Calculated properties

RbCu3O2 [P-3m1], temperature: 300
functional: Boltzmann equation in PET-MAD, on a structure that the potential relaxed and DFT didn't
share of the lattice thermal conductivity that is tunnelling between modes at 300 K by the Boltzmann equation in a learned potential: 15.15 %
share of the heat-carrying phonons' scattering that is by four-phonon collisions at 300 K by the Boltzmann equation in a learned potential: 19.0 %
free path beyond which half of the heat is carried at 300 K by the Boltzmann equation in a learned potential: 2.4 nm
lattice thermal conductivity along a at 300 K by the Boltzmann equation in a learned potential: 1.45 W/(m K)
lattice thermal conductivity along b at 300 K by the Boltzmann equation in a learned potential: 1.45 W/(m K)
lattice thermal conductivity along c at 300 K by the Boltzmann equation in a learned potential: 0.54 W/(m K)

Tl2BeSiS4 [C2]
functional: DFT-r2SCAN
magnetic moment: 0.00 μB/atom

ordered In0.5Ga0.5S [P2/m]
functional: r²SCAN+rVV10
shear modulus: 20 GPa
Young's modulus: 48 GPa

Co3BeSi4 [R3m]
functional: DFT-r2SCAN
formation energy: -0.37 eV/atom

K2(NO3)(N3) [P-421m]
functional: DFT-HSE06
calculated least direct gap: 3.51 eV

CsPrS2 [R-3m]
functional: a model fitted to full electron-phonon transport (PBEsol, on bands fitted to HSE06's)
best power factor with holes, as a mean over directions, by a model fitted to full matrix elements: 4.4 μW/(cm K²)
best power factor with electrons, as a mean over directions, by a model fitted to full matrix elements: 7.9 μW/(cm K²)

CdSn2I6 [C2/m]
functional: r²SCAN+rVV10
formation energy: -0.58 eV/atom

(SF3)(BF4) (trifluorosulfonium tetrafluoroborate) [I-4]
functional: HSE06+D3
calculated band gap: 7.70 eV

KInOS [I212121]
functional: DFT-r2SCAN
formation energy: -1.38 eV/atom

GaGeSe [P63mc]
functional: r²SCAN+rVV10
density: 5.09 g/cm³
energy above competing phases: 8 meV/atom
cohesive energy: 3.71 eV/atom

(103)-oriented AgCuHgSnTe4 surface [I-4]
functional: r²SCAN+rVV10
surface energy: 0.46 J/m2

Ca3IrO6 [R-3]
functional: DFT-r2SCAN
calculated Kane energy of the transition across the least direct gap: 0.00 eV

Al16SiSb15 [I-43m]
functional: r²SCAN, quasi-harmonic to first order
mean linear thermal expansion at 300 K by r2SCAN: 4.7 10⁻⁶/K
mean linear thermal expansion from 300 to 1000 K by r2SCAN: 5.5 10⁻⁶/K
mean Grüneisen parameter at 300 K by r2SCAN: 0.60
thermal pressure coefficient at 300 K by r2SCAN: 0.78 MPa/K

Be7SiN6 [Pmm2]
functional: DD-RSH-CAM
calculated excess of the least direct gap over the band gap by DD-RSH-CAM: 0.04 eV

ScZrVB6 [P-6m2]
functional: DFT-r2SCAN
volume: 9.4 Å³/atom

(211)-oriented YNiC2 surface [Amm2], nonmagnetic calculation
functional: DFT-r2SCAN
surface energy: 1.77 J/m2

ScZrTc2 [Fm-3m]
functional: DFT-PBEsol
magnetic moment: 0.00 μB/atom

Be2Nb2O7 [C2]
functional: DFT-HSE06
formation energy: -2.63 eV/atom

HgSe [Pnma]
functional: r²SCAN+rVV10, without spin-orbit coupling, averaged at 300 K, over all directions
mean hole mass: 0.71 mₑ
observed: HgSe (zinc blende, F-43m): hole mass 0.78 m_e (single value)

V3W6Mo2 [C2/m], (60-1) surface
functional: DFT-r2SCAN
surface energy: 3.48 J/m2

Na2AgAuSe2 [C2/m]
functional: DFT-r2SCAN
formation energy: -0.70 eV/atom

Nd3Th4N7 [R3]
functional: DFT-PBEsol
shear modulus: 93 GPa
Young's modulus: 236 GPa

(100)-oriented BaMg(TeO3)2 surface [Pa-3]
functional: DFT-r2SCAN
surface energy: 0.08 J/m2

Ca4MgAl10C10 [R3m]
functional: DFT-r2SCAN
shear modulus: 113 GPa
Young's modulus: 264 GPa

GeIrSe [Pca21]
functional: r²SCAN+rVV10
magnetic moment: 0.00 μB/atom

Mn4FeGe3 [P-31m]
functional: r²SCAN+DMFT at 600 K with a fixed double counting, paramagnetic, with an assumed rate for phonons
resistivity at 600 K by DMFT: 197 μΩ cm
Seebeck coefficient at 600 K by DMFT: -2 μV/K

PbMoO4 [I41/amd], temperature: 900, bands: hse06, carriers: electrons, doping: 19
functional: phonons at Γ and the response to a field (r²SCAN)
static permittivity, as AMSET was given it: 23.7
polar phonon's effective energy: 29 meV

Bi3NbO7 [P21]
functional: HSE06, of the electrons alone, at long wavelengths
birefringence: 0.025
refractive index: 2.333

TlIn3Te4 [I422]
functional: DFT-r2SCAN
electronic permittivity by r2SCAN: 11.57

Ba3GaTe4I [I4/mcm], gap: HSE06, wavelength: 248, period: 100, width: 30, height: 150
functional: Meep, on r²SCAN with the gap of HSE06
wire-grid extinction ratio at 248 nm: 43.4 dB
wire-grid transmittance at 248 nm: 37 %

SrTaN2 [R-3m]
functional: DFT-PBEsol
shear modulus: 140 GPa
Young's modulus: 341 GPa

V4ReSi3 [I4/mcm]
functional: DFT-r2SCAN
formation energy: -0.50 eV/atom